First-principles data

* HfPt₈ (100) (I4/mmm, tetragonal), 12.6 Å thin film: PBEsol work function φ 5.35 eV